Computed values

crystal & symmetry & theory & remark & result \\
\hline
tetragonal Mg$_2$Ir$_5$SiB$_2$ & P4/mbm & r2SCAN & - & calculated density 13.95 g/cm3; energy above the lowest-energy combination of other phases -87 meV per atom; cohesive energy (E$_{coh}$) 6.26 eV per atom; density of states at the Fermi energy 0.12 per eV per atom \\
MgTe$_2$(100) [Pa$\bar{3}$] deposited on Al$_2$O$_3$(01$\bar{1}$2) [R$\bar{3}$c] & - & r2SCAN+rVV10 & - & work of separation 0.741 J/m²; shortest distance across the interface 2.07 Å; potential step due to the interface dipole 1.25 eV \\
K$_3$As(10$\bar{1}$1) [P6$_3$/mmc]/CrN(100) [Fm$\bar{3}$m] junction & - & r2SCAN+rVV10 with HSE06 band edges & - & valence band lineup (K$_3$As measured from CrN) 0.880 eV; conduction band lineup (K$_3$As measured from CrN) -0.00966 eV \\
Sm$_2$O$_2$Se(01$\bar{1}$1) [P$\bar{3}$m1] deposited on BaTiO$_3$(11$\bar{2}$0) [R3m] & - & r2SCAN+rVV10 & - & work of separation 0.928 J/m²; shortest distance across the interface 2.33 Å; potential step due to the interface dipole 0.735 eV \\
ZrO$_2$(110) [Fm$\bar{3}$m]/Si$_2$CN$_4$(100) [Aea2] junction & - & r2SCAN+rVV10 with HSE06 band edges & - & valence band lineup (ZrO$_2$ measured from Si$_2$CN$_4$) -1.09 eV; conduction band lineup (ZrO$_2$ measured from Si$_2$CN$_4$) -1.86 eV \\
Pb on a Si(110) substrate & - & r2SCAN & - & energy per unit interface area 0.835 J/m² \\
Pa-3 PtP2(100) on Fd-3m Si(110), fit 2 & - & r2SCAN+rVV10 & - & work of separation 2.72 J/m²; shortest distance across the interface 2.28 Å; potential step due to the interface dipole 0.421 eV \\
TmTl(110) [Pm$\bar{3}$m] deposited on BN(110) [F$\bar{4}$3m] & - & r2SCAN+rVV10 & - & shortest distance across the interface 2.35 Å; potential step due to the interface dipole -1.25 eV \\
tetragonal Fe$_5$SiB$_2$ & I4/mcm & r2SCAN & - & strain ε of the best symmetry-retaining coincidence lattice with MgO(001) 7.2 %; smallest commensurate supercell area on MgO(001) with strain ≤ 2% 150 Å²; misfit strain for the best simple symmetry-preserving match to MgO(001) 7.2 %; epitaxial strain on MgO(001) (best simple match) 7.2 % \\
ScAl$_3$(100) [Pm$\bar{3}$m]/Lu$_2$Si$_2$O$_7$(110) [C2/m] interface & - & r2SCAN+rVV10 with HSE06 band edges & this method failed a lab check: a barrier's change between two metals on one substrate & n-type SBH 1.48 eV; p-type SBH 5.24 eV \\
RbCl(110) [Fm$\bar{3}$m] deposited on ZrS$_2$(0001) [P$\bar{3}$m1], fit 2 & - & r2SCAN+rVV10 & - & work of separation 0.217 J/m²; shortest distance across the interface 3.41 Å; potential step due to the interface dipole -0.220 eV \\
TaC(100) [Fm$\bar{3}$m] deposited on Cu(100) [Fm$\bar{3}$m] & - & r2SCAN+rVV10 & - & work of separation 2.42 J/m²; shortest distance across the interface 1.99 Å; interfacial contact potential -1.03 eV \\
PtSi(100) [Pnma] deposited on Sr$_2$Si(010) [Pnma] & - & r2SCAN+rVV10 & - & shortest distance across the interface 2.30 Å; potential step due to the interface dipole 2.72 eV \\
Fm-3m Au(111) on I4/mcm CuAl2(101), fit 4 & - & r2SCAN+rVV10 & - & work of separation 2.70 J/m²; shortest distance across the interface 2.45 Å; interfacial contact potential 0.483 eV \\
Pm-3m VRh3(100) on I41/amd YSi2(001) & - & r2SCAN+rVV10 & - & work of separation 5.79 J/m²; shortest distance across the interface 2.33 Å; interfacial contact potential 0.257 eV \\
Ir(111) [Fm$\bar{3}$m]/Mg$_2$Si(111) [Fm$\bar{3}$m] interface & - & r2SCAN+rVV10 with HSE06 band edges & this method failed a lab check: a barrier's change between two metals on one substrate & n-type SBH 0.136 eV; p-type SBH 0.402 eV \\